Calculated properties

We ran PET-OMat-S+D3(BJ) (machine-learned potential) on Se [R-3] and found that its energy relative to the P3121 structure is 28.98 meV/atom.